Computed values

| Crystal | Symmetry | System | Theory | Remark | Result |
|---|---|---|---|---|---|
| Ru(cyclo[C(CH2CH3)CCHCHCH])(dmpd) adsorbed on Ru(10-15) | - | dmpd: 2,4-dimethylpentadienyl | RPBE//rev-vdW-DF2 | the same calculation in rev-vdW-DF2 missed its lab check | formation energy referenced to solid Ru and gas-phase CH4 and H2 14.33 eV |
| isolated system of one neutral tantalum atom and one neutral thallium atom | - | lowest electronic state obtained, classical binary collision, repulsive part of the potential only, energy in the centre-of-mass frame | scalar-relativistic CCSD(T) | not checked against measurements | transport cross section at 100 eV 5.87 Å²; transport cross section at 300 eV 3.82 Å² |
| substitutional defect Ti_Pt in an unsupported 1T-PtSe2 sheet one monolayer thick | - | - | rev-vdW-DF2 | - | stable charge state at midgap Fermi level 0.00 e |
| W | Im-3m | freestanding [111]-oriented nanowire, 0.47 nm in diameter,, 3 atoms per unit cell | DFT-r2SCAN | - | fractional coordination loss 1 − ⟨Z⟩/Z_bulk of the ideal cut (neighbors within 3.3 Å) 57 %; proportion of under-coordinated atoms in the unrelaxed, as-cut geometry 100 % |
| B-Ta2O5 | - | Zn interstitial | DFT-r2SCAN | a lower state may be missing | number of unpaired spins in charge state +2 0.0; number of unpaired spins in charge state +1 1 |
| gas-phase reaction Pt(CH3)2(cod) → Pt(CH3)2 + cod | - | cod: 1,5-cyclooctadiene | CCSD(T)//PBE0-D3(BJ) | not checked against measurements | ΔH_rxn at 298 K 234.5 kJ mol⁻¹ |
| amorphous SiO2 with 4.1 OH per nm² | - | MoOCl4 adsorbed on a full inhibitor layer of ethanol (bound by EtOH + OH* → C2H5O* + H2O; 3.4 per nm²), 1.45 nm² cell | transition-state theory on rev-vdW-DF2//r2SCAN+rVV10 | not checked against measurements; one patch of a glass that a learned potential made; the slab has a lower form; with estimated vibrations | log10 of the first-order rate constant for molecular desorption in s⁻¹ at 250 °C 12.3 |
| Te-substitutional P in freestanding ML GaTe | - | - | r2SCAN+rVV10 | a lower bound, as the guest's own compounds aren't counted; not checked against measurements | neutral formation energy, Ga-rich, with P from black P 0.41 eV; neutral formation energy, Te-rich, with P from black P 1.13 eV |
| gas-phase dissociative electron attachment e⁻ + BMe(OH)2 → BMe(OH)⁻ + OH | - | - | r2SCAN-D4//ωB97X-D3(BJ) | not checked against measurements | thermochemical reaction threshold ΔE(0 K) 6.11 eV |
| gas-phase dissociation SeH(NMe2) → SeH + NMe2 | - | - | CCSD(T)//ωB97X-D3(BJ) | not checked against measurements | bond dissociation energy (BDE) at 0 K 2.05 eV |
| surface-bound SiBr2N(CH3)2 on (210)-oriented TiSi (silicon termination, axial lengths b < c < a) | - | - | r2SCAN+rVV10//rev-vdW-DF2 | the same calculation in rev-vdW-DF2 missed its lab check; some starts fell apart, so it may be short-lived | ΔE_form against gas-phase CH4, NH3, SiH4, HBr and H2 -1.83 eV |
| elementary step Ir(CO)2* + * → Ir(CO)* + CO* on Ir(211) | - | - | r2SCAN+rVV10//rev-vdW-DF2 | the same calculation in rev-vdW-DF2 missed its lab check | Ea from the adsorbed reactant 0.05 eV |
| alpha-Al2O3 | - | Fe atom occupying an Al lattice site, charge q = 0, 2S = 5, direction-averaged | HSE06 (partly with r2SCAN force constants) + T-matrix and Boltzmann transport | the same calculation in r2SCAN missed its lab check; leaves out scattering by the defect's spin or reorientation | n_defect for a 10% reduction in κL at 300 K 8.8e+19 per cm³ |
| dissociation of adsorbed CH3CH(CH3)NH into CH3CH(CH3)N* and H* on Al-terminated θ-CuAl2(001) | - | - | optB88-vdW//rev-vdW-DF2 | the same calculation in rev-vdW-DF2 missed its lab check | Ea from the adsorbed reactant 1.17 eV |
| aqueous oxidation of the Si-H bond of SiH(SiH3)2-H (a cluster model of silicon) by H2O2 with F⁻ | - | multi-step oxidation pathway, 3 extra explicit waters, 1 mol L⁻¹ pre-associated etchant | ωB97M-V/C-PCM//B3LYP-D4 | this method missed its lab check | Gibbs free energy of the reactant complex relative to the separated reactants at 25 °C 31.9 kJ mol⁻¹; ΔG of TS1 for Si-F bond formation at 25 °C with respect to the separate reactants 58.9 kJ mol⁻¹; free energy of the adduct intermediate relative to the isolated reactants at 25 °C 49.3 kJ mol⁻¹; free energy of the second transition state (H–O bond forming, Si–H and O–O bonds breaking, hydrogen transfer) with respect to the isolated reactants at 25 °C 127.4 kJ mol⁻¹; relative free energy of the product complex (PC) at 25 °C, with the sum of the isolated reactants set to zero -380.8 kJ mol⁻¹ |
| 4H-SiC | - | Ti atom occupying a C lattice site, lattice site of multiplicity 2 and Wyckoff letter b, bonded to 4 Si, bond lengths averaging 1.88 Å | DFT-HSE06 | - | dNN(Ti–Si) at q = 0 2.17 Å; off-center distance of the Ti dopant, charge state 0 1.27 Å; dNN(Ti–Si) at q = -1 2.17 Å; off-center distance of the Ti dopant, charge state -1 1.17 Å |
| PtAl | P213 | Pt on Al's site | PBEsol + defect scattering theory | not checked against measurements; only the initial slope, as a whole at.% may add far less; may not be converged with the cell's size; spin-orbit coupling would change it | residual resistivity per atomic percent in the dilute limit 55.9 μΩ cm per at.% |
| otherwise hydrogen-terminated Si(110) surface | - | reaction H2O(g) → OH* + H* (dissociative adsorption) at two bonded surface atoms (bare Si and bare Si), 1.25 nm² surface cell | HSE06-D3(BJ)//r2SCAN+rVV10 with a CCSD(T) cluster correction | r2SCAN+rVV10 missed its lab check on barriers | activation energy from the adsorbed state 0.69 eV; ΔETS with reactants at infinite separation as reference -0.16 eV; activation energy of the reverse reaction 2.66 eV |
| amorphous 2:1:2 indium-gallium-zinc oxide | - | O atom (neighbours Ga at 1.85 Å (which has 5 O), In at 2.08 Å (5 O), In at 2.24 Å (6 O), Zn at 2.31 Å (5 O)), pristine structure from quench run 2, 1 eV line broadening, absolute energy scale set by the measured peak of ZnO | r2SCAN with a full core hole | such values missed their lab check; a learned potential made the glass | photon energy at which the O K-edge absorption cross section first reaches 0.25 Mb 531.82 eV; centre of gravity of the oxygen K-edge X-ray absorption spectrum over 528–548 eV 538.74 eV; O K-edge NEXAFS peak position (1st of 3) 533.5 eV; absorption peak position E_peak at the O K edge (peak 2 of 3) 535.2 eV; energy of the 3rd of 3 peaks in the O K-edge XAS spectrum 539.5 eV |
| elementary step Co(CH2CCH2)(CO)* + * → Co(CH2CCH2)* + CO* on Co(0001) | - | - | harmonic transition-state theory on rev-vdW-DF2 | this method missed its lab check on barriers | log10 kf(200 °C) in s⁻¹ 8.0; log10 kf(300 °C) in s⁻¹ 9.0; log10 kf(400 °C) in s⁻¹ 9.6; lg(k_rev/s⁻¹) at 300 °C, site-normalised, unit coverages 10.9 |
| the reaction CHCHC* → CHC* + CH* on Rh(111) | - | - | RPBE//rev-vdW-DF2 | not checked against measurements | energy of reaction with all species adsorbed separately -0.01 eV |
| CH3C adlayer on the Si-terminated HfSi(210) surface (b < c < a) | - | surface cell area 1.07 nm² | rev-vdW-DF2 | - | WF at 5.6 per nm² 3.56 eV; average Bader charge per adsorbate at a coverage of 5.6 nm⁻² -1.51 e; WF at 6.5 per nm² 3.71 eV; average Bader charge per adsorbate at a coverage of 6.5 nm⁻² -1.48 e; WF at 7.5 per nm² 3.57 eV; average Bader charge per adsorbate at a coverage of 7.5 nm⁻² -1.48 e |
| 180° domain boundary on (21-30) in wurtzite BeO | - | at -2% biaxial strain transverse to the polar axis, IDB* domain wall, kink-to-kink distance 2½ cells, step carried by the kinks already present | r2SCAN+rVV10 | not checked against measurements; small changes of the gap are unreliable | calculated E_gap (of a single domain, on the supercell's k-mesh) 8.84 eV; calculated E_gap (with the walls, on the supercell's k-mesh) 8.85 eV; E_VBM − E_VBM(single domain) -0.02 eV; conduction band edge energy referenced to the single-domain conduction band edge 0.00 eV |
| isolated system of one neutral nickel atom and one neutral platinum atom | - | lowest-energy spin-unrestricted solution found | scalar-relativistic Hartree-Fock | unlike r2SCAN's | net number of unpaired electrons at 1.5 Å 4 |
| NH2/H-terminated AlN(10-10) (one NH2 on each surface Al, one H on each surface N) | - | band of the bend of NH bonded to three Al (the lower in wavenumber of 2 such; one mode per cell) at the reacting site after the step N-H* + MoO2Cl2 → N-MoO2Cl* + HCl, cell area 0.9 nm² | r2SCAN+rVV10 | the product may have lower forms | assigned motion's contribution to the vibrational band 72 % |
| exchange reaction TiF4(g) + SiH2Cl2(g) → TiHF3(g) + SiHCl2F(g) | - | - | ωB97X-D3(BJ) | - | distance between the Ti and F atoms of the reacting bond in the first reactant 1.74 Å; Mayer bond order in reactant 1 of the Ti–F bond involved in the reaction 0.98; Hirshfeld atomic charge on titanium in reactant 1 0.84 e; d(Si–H) of the reacting bond in the second reactant 1.47 Å; Mayer bond index for the Si-H bond that reacts in the second reactant 0.94; q(Si) (Hirshfeld, second reactant) 0.35 e |
| gas-phase reaction HfF3 → HfF2 + F | - | - | a collision-limit estimate on PBE0-D3(BJ) with Lindemann falloff | not checked against measurements | log₁₀ kub (s⁻¹), upper bound at T = 300 °C and p(N2) = 100 Pa -44.6 |
| fluorinated rutile GeO2(110), with 5.6 terminal F and 5.6 bridging F per nm² | - | - | HSE06 ΔSCF on r2SCAN+rVV10 geometries | its lab check passed, but had no case like this; a 3p hole stands in for the 3d one | Ge 3d5/2 binding energy (interior line, about 6 Å deep, referenced to the vacuum level, calibrated to one measured line) 40.03 eV |
| bare Mo(110) | - | F atom (bonded to 3 Mo of the surface; one of 2 alike) of reacted XeF2 (split into Xe (on Mo) and 2 × F (on Mo)), coverage 0.89 per nm² | r2SCAN ΔSCF on r2SCAN+rVV10 geometries | not checked against measurements; other products may be lower | F 1s binding energy plus the adsorbate-free surface's work function minus the 1s binding energy of F bonded to Xe in gaseous XeF2 -2.02 eV; initial-state contribution to the fluorine 1s chemical shift from fluorine bonded to xenon in XeF2 vapour, corrected by adding the adsorbate-free substrate's work function 0.96 eV; core-hole screening part of the F 1s CLS relative to F bonded to Xe in an isolated XeF2 molecule, with the pre-adsorption surface work function added to the binding energy -2.98 eV |
| the gas-phase dissociative electron attachment e⁻ + B(allyl)Cl2 → BCl2 + allyl⁻ | - | - | PBE0-D3(BJ)//ωB97X-D3(BJ) | not checked against measurements | thermochemical reaction threshold ΔE(0 K) 3.24 eV |
| Si dangling-bond defect of the N_2O≡Si type near the interface of Si4O5N2 on Si(001) | - | 1.9 Å into the amorphous Si4O5N2 from interface 1, total charge 0, reaction: Si• + NH3 → Si-NH2 + H | HISS | one path at one site in one model; the bonds that change differ from those named; the released atom ends up bonded, not free; not checked against measurements | ETS − E(DB⁰) − E(NH3, gas) 0.50 eV; energy of the reaction-path end point relative to the neutral dangling bond and NH3 at infinite separation -1.01 eV |
| β-Si3N4 | - | C atom occupying a N lattice site paired with the N vacancy, charge +1, spin 1/2, on the N site with 3 Si at a mean 1.74 Å and the N site with 3 Si at a mean 1.74 Å, about C1 symmetry, nucleus: Si with 4 N at 1.72 to 1.75 Å, 4.47 Å from the atom with the most spin | DD-PBE0 on HSE06 geometries | this charge is never the stable one | N↑ − N↓ in the atom's Voronoi cell 0.003 electrons |